Calculations on ScNi2Si2 (I4/mmm) with r2SCAN meta-GGA yield a minimum over directions of the r2SCAN phonon-limited resistivity ρ at 300 K of 11.01 μΩ cm, a resistivity anisotropy ρ_max/ρ_min (r2SCAN) of 1.88, a phonon-limited resistivity at 77 K from the Ziman formula (r2SCAN) of 1.99 μΩ cm, a temperature coefficient of the phonon-limited resistivity at 300 K in r2SCAN of 0.387 % per K, a Drude relaxation time at 300 K (r2SCAN) of 11.6 fs and an unscreened plasma frequency ω_p from the r²SCAN functional of 5.12 eV.
With r2SCAN meta-GGA, we obtain for Ta2TcOs (Fm-3m) a minimum over directions of the r2SCAN phonon-limited resistivity ρ at 300 K of 29.48 μΩ cm, a resistivity anisotropy ρ_max/ρ_min (r2SCAN) of 1, a phonon-limited resistivity at 77 K from the Ziman formula (r2SCAN) of 4.60 μΩ cm, a temperature coefficient of the phonon-limited resistivity at 300 K in r2SCAN of 0.36 % per K, a τ_Drude(300 K) of 6.0 fs and an unscreened plasma frequency ω_p from the r²SCAN functional of 5.26 eV.